Relaxed structures from a DFT study of interstitial O near the interface of amorphous Al2O3 on amorphous In3GaZn2O8

They can include metastable forms and reference structures, such as a clean host or a free molecule. Learned potentials proposed many of the starting structures, and made any amorphous part.

A periodic cell (Al104Ga20In60O317Zn40, charge +1, net moment 1 μB), relaxed in HSE06:
541
Lattice="11 11 0 -11 11 0 0 0 26.1985" pbc="T T T"
O 7.547 9.414 0.232
O -3.466 9.482 0.236
O 0.325 10.116 0.222
O 0.329 21.022 0.186
In -2.739 3.514 0.302
In -2.756 14.499 0.414
O 5.504 7.132 0.625
O -5.448 7.173 0.604
In 2.573 14.733 0.639
In 2.596 3.662 0.692
Zn -7.394 11.279 0.74
Zn -4.13 11.231 0.765
Zn 6.986 11.192 0.799
Zn 3.596 11.3 0.763
Ga -5.258 5.283 1.019
O -1.743 16.142 1.013
O -1.828 5.159 1.087
In 3.441 7.419 1.105
O 1.31 7.781 1.146
In -1.63 9.206 1.099
O 5.987 14.159 1.09
Ga -5.283 16.245 1.077
In 3.493 18.459 1.13
In -1.594 20.056 1.059
In -0.097 6.242 1.238
O -5.001 14.18 1.153
O 1.332 18.697 1.153
O 3.836 5.182 1.431
O 3.868 16.208 1.399
In 0.113 16.999 1.414
Zn 0.027 2.22 1.538
Zn 0.074 13.383 1.64
O -1.843 2.26 1.66
O -7.721 9.626 1.743
O -1.795 13.24 1.72
O 3.27 9.645 1.761
O -7.626 12.934 1.849
O 3.289 12.994 1.9
Zn -9.667 9.716 1.959
Zn 1.332 9.745 1.983
O 1.067 14.953 2.272
O -1.587 7.536 2.373
O -5.128 11.096 2.431
O 5.883 11.094 2.388
O -1.52 18.45 2.381
O 1.301 3.395 2.459
O 8.849 10.485 2.528
O -2.133 10.528 2.634
O -10.146 11.669 2.59
O 0.877 11.76 2.635
In 5.369 13.083 2.713
O -4.451 16.661 2.746
Zn -2.523 16.702 2.713
O -4.516 5.632 2.751
Zn -2.587 5.72 2.765
In -5.661 13.087 2.774
O -7.004 7.24 3.199
O 3.837 7.194 3.174
Ga -8.728 12.686 3.398
Zn 4.11 16.102 3.396
Zn -2.145 2.683 3.482
Zn 4.026 5.131 3.456
O 0.502 6.377 3.515
Ga 10.297 11.012 3.534
Ga 2.385 12.53 3.498
Zn -2.123 13.684 3.55
In 4.184 9.367 3.62
In -6.758 9.539 3.591
Ga -0.661 11.06 3.585
O 0.6 17.482 3.616
O 0.211 20.369 3.64
O 0.232 9.388 3.664
O 7.153 12.935 3.939
O -1.577 4.459 4.046
O -3.846 12.958 3.96
O -1.552 15.473 4.031
Ga -0.819 7.668 4.076
In 7.216 10.639 4.079
O 4.69 14.417 4.115
O -6.267 14.505 4.129
Ga -0.796 18.691 4.099
In 0.617 4.32 4.209
O 6.074 8.894 4.211
O -4.905 8.979 4.246
In -3.749 10.719 4.165
Zn 2.224 7.033 4.308
O 3.56 11.319 4.295
O -7.484 11.447 4.252
In 0.655 15.425 4.306
Zn 2.363 18.084 4.299
In -4.736 6.933 4.512
O -0.99 1.459 4.593
In 6.404 6.855 4.571
O -0.96 12.475 4.662
O 2.69 16.242 4.838
O 2.527 5.199 4.881
O -2.532 7.09 4.936
O 1.77 13.565 4.897
O 1.747 2.534 4.988
O -2.48 18.116 4.966
O 2.874 8.64 5.234
O -8.093 8.733 5.21
Zn 1.124 9.423 5.441
Zn 1.129 20.442 5.395
O 8.808 10.122 5.477
O -4.299 5.008 5.625
O -2.163 10.164 5.593
In -4.733 13.918 5.596
In 6.238 13.899 5.558
O -4.155 16.002 5.695
O -0.174 7.95 5.858
O -0.203 19.056 5.902
In -2.231 5.037 5.99
O -4.658 11.521 6.008
Zn 4.359 11.516 6.043
O 6.43 11.51 6.01
Zn -6.693 11.589 6.02
In -2.042 15.943 6.063
O -0.131 4.335 6.274
O 5.117 6.91 6.256
O -5.896 6.974 6.27
In 8.924 12.038 6.334
In 3.043 14.885 6.277
O 0.128 15.841 6.291
In 2.922 3.906 6.404
Zn 1.164 1.472 6.508
In -1.878 12.05 6.515
Zn 1.105 12.602 6.521
O 4.489 13.399 6.608
O -6.521 13.475 6.612
O -2.951 2.988 6.701
In -2.151 8.395 6.785
O -2.922 13.948 6.756
In -2.161 19.369 6.777
O -10.018 10.617 6.874
O 1.091 10.664 6.866
In -7.145 8.316 7.11
In 3.885 8.259 7.118
Zn 0.353 17.559 7.078
O 0.761 4.81 7.301
Zn -5.227 5.496 7.3
Zn 0.317 6.708 7.323
Zn -5.203 16.447 7.312
O -0.502 2.136 7.368
O -0.443 13.077 7.507
O -1.689 6.373 7.567
O -6.714 10.34 7.59
O 4.333 10.286 7.577
O -1.682 17.392 7.629
O 2.1 13.785 7.787
O 2.118 2.545 7.853
O 1.818 7.864 7.9
O -3.844 8.723 7.919
O 1.749 18.771 7.868
O 7.185 8.748 7.955
In -4.569 10.753 7.994
In 6.446 10.756 8.021
O 4.089 4.702 8.121
O 4.12 15.704 8.094
Ga 0.934 9.542 8.278
O 8.395 11.597 8.322
Ga 0.885 20.456 8.26
O -2.637 11.53 8.428
O -0.804 9.048 8.725
In -6.955 13.491 8.721
In 4.001 13.516 8.707
In 7.773 13.788 8.813
O -0.859 20.167 8.845
O -4.202 4.832 8.871
O -5.021 12.704 8.939
O 5.964 12.716 8.928
In -3.231 13.789 8.857
O -4.223 15.829 8.915
In 0.424 3.189 9.064
In 0.344 14.005 9.137
Zn -2.395 5.591 9.225
O -6.642 8.03 9.192
O 4.39 8.039 9.218
Zn -2.402 16.6 9.25
O -1.564 3.848 9.661
O -1.595 14.85 9.739
Zn 2.258 7.556 9.847
In -4.459 8.12 9.814
O -9.156 9.661 9.824
Zn 2.248 18.523 9.815
In 6.555 8.138 9.857
O 1.816 9.668 9.892
In -7.017 10.072 9.878
In 3.974 10.085 9.871
O -0.037 1.282 9.963
O 3.3 12.026 9.963
In 4.768 16.218 10.047
In 4.772 5.224 10.062
In 9.323 11.092 10.118
O -7.592 12.042 10.075
O -4.898 10.14 10.15
O 6.095 10.173 10.159
Ga -0.879 8.06 10.327
In -1.781 11.129 10.257
O -0.118 12.286 10.332
O 1.857 3.829 10.39
O -2.521 7.19 10.371
O 1.768 14.796 10.411
O -2.523 18.202 10.417
Ga -0.884 19.076 10.385
O 0.494 6.906 10.589
Zn -9.423 11.509 10.565
Zn 1.553 11.475 10.692
O -6.38 14.278 10.73
O 4.582 14.265 10.709
O 0.498 17.942 10.652
O 8.01 12.671 10.831
Zn 5.969 12.634 10.917
Zn -5.076 12.655 10.949
O -3.056 12.71 10.923
O 3.176 17.34 11.049
O 3.186 6.363 11.066
O -5.029 6.524 11.107
O 5.983 6.518 11.134
O -1.19 9.517 11.503
O -1.167 20.561 11.535
Ga -8.015 13.836 11.582
Ga 2.956 13.876 11.591
In 1.41 5.359 11.848
In -1.845 3.007 11.877
In -1.82 14.008 11.92
In 1.369 16.367 11.869
O -7.278 9.531 12.027
O 3.737 9.542 12.027
Zn -3.185 6.449 12.139
O -8.978 12.393 12.246
Zn -3.169 17.447 12.177
In -6.54 7.48 12.302
In 4.484 7.488 12.31
O 2.114 12.396 12.317
O -0.176 3.998 12.375
O -0.177 15.009 12.466
O -3.109 4.569 12.573
O -4.797 8.529 12.748
O 6.227 8.546 12.734
O -5.668 12.216 12.717
O 5.383 12.226 12.682
O -3.056 15.589 12.661
Zn -5.498 10.325 12.837
Zn 5.523 10.338 12.821
O 2.898 4.156 12.856
O 2.891 15.202 12.854
O -0.996 1.422 13.268
Ga -1.096 8.98 13.298
O -0.972 12.42 13.309
Ga -1.091 20.015 13.319
O -2.323 7.601 13.49
O -2.308 18.623 13.515
Ga 0.819 1.465 13.585
Ga 0.848 12.472 13.611
O 0.609 8.399 13.725
In 2.457 9.444 13.657
In -8.546 9.459 13.669
O 0.607 19.423 13.764
O 0.843 5.699 13.959
O 3.393 7.519 14.012
O 0.842 16.711 14.012
O 3.394 18.539 14.022
Al -0.075 4.24 14.101
Ga -5.097 13.041 14.226
Ga 5.901 13.059 14.207
O 5.669 14.898 14.248
Al -0.048 15.237 14.194
Al -3.491 4.246 14.271
O -5.329 14.886 14.278
Al -3.5 15.224 14.324
Zn 3.838 4.482 14.402
O 7.709 13.441 14.434
Zn 3.843 15.499 14.399
O -3.287 13.425 14.456
In -3.887 8.507 14.613
In 7.118 8.519 14.614
O -9.63 11.004 14.562
O 1.357 10.969 14.55
O 0.908 2.918 14.713
O -4.651 10.46 14.697
O 6.353 10.466 14.691
O -1.583 9.946 14.819
O 9.422 9.974 14.845
O 0.95 13.905 14.755
O -1.593 4.538 14.94
Al 0.727 7.098 14.933
Al 0.728 18.12 14.967
O -1.544 15.483 15.117
In -1.849 12.093 15.217
In 9.127 12.109 15.201
O -3.742 5.725 15.35
O -3.719 16.706 15.39
O -7.953 9.4 15.735
O 3.045 9.372 15.722
O -0.815 7.264 15.843
O 4.04 5.775 15.933
Al -2.039 5.965 15.924
Al -7.375 7.648 15.87
Al 3.62 7.626 15.86
O -5.751 12.58 15.945
O 5.256 12.588 15.927
O 4.045 16.787 15.929
O -0.812 18.282 15.882
O -5.39 7.695 15.972
O 5.612 7.685 15.955
Al -2.033 16.986 15.992
O 1.897 6.861 16.2
O 1.909 17.892 16.222
O 2.999 3.537 16.275
Al -1.244 8.971 16.297
Al 1.816 10.532 16.257
Al -9.185 10.558 16.276
Al -4.851 11.073 16.312
Al 6.145 11.077 16.305
O 3.018 14.544 16.293
Al -1.244 19.992 16.324
Al -5.236 5.873 16.413
Al 5.758 5.866 16.416
Al 1.192 2.665 16.466
Al 1.234 13.656 16.522
O -2.932 8.498 16.626
O 8.066 8.499 16.63
O -0.641 2.1 16.664
Al 2.362 5.194 16.72
O -0.606 13.076 16.689
Al 2.374 16.21 16.709
O -3.168 11.424 16.788
O 7.822 11.433 16.795
O 0.279 9.729 16.925
O 2.062 12.147 16.869
O -8.986 12.18 16.902
O 0.283 20.751 16.943
Al -6.465 13.885 16.959
Al 4.549 13.886 16.956
O 0.652 15.34 17.033
O 0.638 4.31 17.071
O -5.271 15.194 17.238
O 5.743 15.198 17.232
O -5.51 9.863 17.413
O 5.488 9.858 17.399
Al -1.221 14.613 17.36
Al -1.229 3.58 17.457
O -2.115 5.155 17.493
Al -4.469 8.294 17.503
Al 6.527 8.287 17.498
O -2.108 16.197 17.576
O -2.954 13.916 17.81
O -7.17 7.779 17.871
O 3.831 7.758 17.866
O 8.035 13.901 17.877
O -4.371 6.424 17.98
O -4.388 17.426 17.973
Al -3.728 4.484 18.124
Al -3.738 15.476 18.121
O -8.424 10.301 18.223
O 2.581 10.266 18.21
Al -6.934 9.431 18.347
Al 4.073 9.412 18.339
Al -3.086 12.263 18.337
Al 7.91 12.241 18.359
O 4.204 13.039 18.442
O 2.526 5.315 18.471
O -6.81 13.065 18.457
O 2.536 16.328 18.46
Al 0.822 9.633 18.661
Al 2.537 12.141 18.696
Al -8.467 12.175 18.725
Al 0.824 20.652 18.683
O 1.431 13.595 18.774
O 1.411 2.591 18.882
Al 2.69 6.977 18.959
Al 2.689 17.989 18.957
Al 1.09 4.386 19.119
O 1.307 8.012 19.149
Al 1.087 15.396 19.074
O -0.822 3.511 19.241
O 6.461 11.618 19.175
O -4.537 11.651 19.155
O -0.792 14.524 19.163
O 1.318 19.037 19.179
O -4.188 8.571 19.254
O 6.798 8.561 19.252
O -0.855 9.115 19.278
O -1.673 11.914 19.348
O -0.865 20.112 19.263
O 9.315 11.906 19.388
O 0.032 16.788 19.447
O 0.014 5.764 19.487
O 0.784 11.231 19.537
Al -0.117 12.88 19.507
Al -0.123 1.87 19.597
O -10.244 11.219 19.604
Al -3.792 6.847 19.706
Al -3.805 17.829 19.699
O -3.503 4.781 19.886
Al -0.344 7.463 19.924
Al 5.06 12.566 19.948
O -3.517 15.776 19.872
Al -1.577 16.071 19.932
Al -0.351 18.467 19.914
Al -1.578 5.065 20.037
Al -5.932 12.587 19.965
O -2.093 17.84 20.04
O -2.086 6.837 20.076
O -6.489 9.4 20.138
O 4.511 9.395 20.135
Al -1.534 10.389 20.248
Al -4.641 10.037 20.282
Al 6.361 10.018 20.288
Al 9.472 10.368 20.265
O -7.656 11.922 20.396
O 3.35 11.902 20.388
O 3.421 17.811 20.55
O 3.405 6.807 20.557
O 1.8 4.351 20.941
O -5.077 6.436 20.885
O 5.906 6.42 20.873
O 5.89 13.884 20.937
O 1.824 15.333 20.894
O -5.1 13.874 20.967
O 7.958 10.208 21.071
O -3.043 10.255 21.051
O 0.441 12.931 21.244
O 0.405 1.917 21.335
Al -6.19 7.811 21.3
Al 4.794 7.792 21.287
Al -4.882 15.667 21.325
Al 6.112 15.688 21.319
Al 0.941 11.222 21.433
O -5.445 11.412 21.374
O 5.565 11.408 21.396
O 2.059 9.857 21.548
Al -7.222 10.532 21.468
Al 3.772 10.503 21.472
Al -10.076 11.196 21.504
O 0.166 7.458 21.625
O -8.927 9.846 21.561
O -1.176 15.658 21.613
Al 2.928 16.518 21.632
O 0.136 18.449 21.629
O -1.197 4.644 21.723
Al 2.923 5.529 21.665
O -0.603 10.449 21.72
O -0.612 21.386 21.75
O -4.852 8.842 21.958
O 6.125 8.811 21.953
Al 1.349 3.123 22.124
Al 1.356 14.117 22.08
O 4.334 4.59 22.213
O 4.347 15.596 22.207
Al -4.505 12.719 22.303
Al 6.442 12.754 22.252
Al 1.68 8.19 22.4
Al 1.7 19.157 22.387
Al 0.092 16.762 22.506
Al 0.125 5.796 22.582
O -7.395 8.263 22.596
O 3.603 8.301 22.584
Al 7.541 9.51 22.63
Al -3.464 9.627 22.64
O 8.126 13.2 22.729
O -2.847 13.327 22.689
O -3.835 4.819 22.83
O 1.897 6.352 22.836
O -3.838 15.875 22.831
O 1.864 17.303 22.794
Al -2.248 3.959 22.97
O -8.258 13.41 23.008
O 2.75 13.429 22.994
Al -2.185 15.135 22.979
O -7.036 10.929 23.278
O 3.962 10.921 23.279
O 0.614 15.048 23.33
O 0.685 4.091 23.394
Al -0.565 10.068 23.417
O -10.004 11.407 23.436
O 0.991 11.458 23.415
O -2.055 19.806 23.437
Al -0.59 20.893 23.415
O -2.042 8.979 23.475
O -3.997 11.118 23.547
Al -6.887 14.406 23.515
Al 4.123 14.417 23.512
O 7.028 10.972 23.619
O -5.436 13.41 23.684
O 5.562 13.382 23.674
O -1.219 16.847 23.758
O -1.04 6.053 23.852
O 0.71 8.863 23.874
Al -8.368 11.857 23.88
Al 2.632 11.87 23.861
O 0.74 19.778 23.863
O -5.984 6.445 24.075
O 4.951 6.413 24.088
Al -4.437 5.775 24.228
Al -6.877 7.894 24.221
Al 4.081 7.872 24.21
Al 8.352 12.188 24.21
Al -4.507 16.733 24.244
Al 5.367 10.739 24.342
Al -5.606 10.806 24.319
Al -2.464 12.555 24.259
Al -1.756 7.475 24.418
Al -1.805 18.32 24.434
O 9.778 11.204 24.532
O -1.679 3.518 24.611
O -1.18 11.367 24.565
O -1.671 14.356 24.608
O -3.45 7.146 24.817
O -5.643 9.106 24.804
O 5.326 9.052 24.824
O -3.499 18.074 24.862
Al 0.047 3.838 24.993
Al 0.058 14.845 24.967
Al 0.498 0.539 25.296
Al 0.518 11.628 25.35
O -7.025 14.378 25.299
O 3.991 14.363 25.291
O 2.767 8.036 25.353
O 2.805 19.016 25.363
O -8.682 11.579 25.546
O 2.335 11.587 25.532
O -4.404 4.648 25.586
Al 0.999 8.492 25.629
O 7.442 12.731 25.623
O -3.56 12.795 25.645
Al 5.647 13.52 25.579
Al -5.329 13.601 25.583
O -4.454 15.583 25.583
Al 1.006 19.372 25.627
O 0.374 2.25 25.792
Al -4.48 8.215 25.805
Al 6.488 8.169 25.835
O 5.16 11.718 25.805
O -5.826 11.757 25.804
O -0.76 18.731 25.781
O -0.779 7.838 25.857
O 0.468 13.335 25.871
O 1.017 15.935 25.97
O 0.928 4.828 26.183
